optB88-vdW//rev-vdW-DF2 gives the reaction RhCp(CO)2(g) + 3/2 SiH2Cl2(g) → RhSi(s) + CpH(g) + 1/2 SiCl2(g) + 2 CO(g) + 2 HCl(g) (remark: this method missed its lab check, putting depositions too far uphill) an electronic reaction energy of 1.98 eV, a reaction free energy with each gas at 1 bar (200 °C) of -0.06 eV, a reaction free energy with each gas at 1 bar (300 °C) of -0.45 eV and a reaction free energy with each gas at 1 bar (400 °C) of -0.85 eV.

PBEsol (partly with r2SCAN force constants) + T-matrix and Boltzmann transport gives a substitutional germanium impurity at the carbon site in 4H-SiC (4H polytype, hexagonal (h) C site, charge +1, 1 unpaired electron, no free-carrier scattering, 1e20 defects/cm³, averaged over directions) (remark: the same calculation in r2SCAN missed its lab check on dopants that give free carriers; the defect's scattering is probably a little low; leaves out scattering by the defect's spin or reorientation; rough, as its electronic state depends on the k-points; sensitive to a small gap between the defect's levels) a lattice thermal conductivity at 300 K (with only the defect's force-constant change) of 193 W/(m K).